DFT results

[HSE] Ga3Al3As5Sb in P3m1: calculated Eg^dir = 0.683 eV